Computed values

Crystal; Symmetry; Functional; V/N [Å³ per atom]
cubic FrSrF3; Pm-3m, no. 221; GGA-PBEsol; 21.5